PBEsol on rescaled r²SCAN geometries gives cleavage through a sheet of Ca on Mo sites in the (100) plane of Mo (Im-3m) (2.52 Ca per nm² or 1 per 4 primitive cells of the plane, neutral cell, cut between atomic planes 1.58 Å apart) (remark: not checked against measurements; may be of another magnetic state) a change in the rigid work of separation per Ca atom (from the pure crystal's) of -3.21 eV, a peak traction (in rigid separation, estimated at r2SCAN's peak opening) of 34.8 GPa and a relative change in the peak traction (from the pure crystal's, estimated at r2SCAN's peak opening) of -17.6 %.